Computed values

Calculations on ordered CdSe1.5S0.5 in P2_1 with r²SCAN+rVV10 yield a Raman shift of the strongest line above 50 cm⁻¹ of 277 1/cm, an absolute Raman efficiency of the dominant line at wavenumbers greater than 50 cm⁻¹ of 3096.2 10⁻⁹ per cm and steradian, a combined scattering efficiency of all Raman peaks above 50 cm⁻¹ (longitudinal optical phonons omitted) of 9288.8 10⁻⁹ per cm and steradian, a strongest-peak-to-total Raman area ratio A_peak/A_total of 33 % and a maximum phonon frequency ω_max at the Gamma point (no NAC) of 380 1/cm.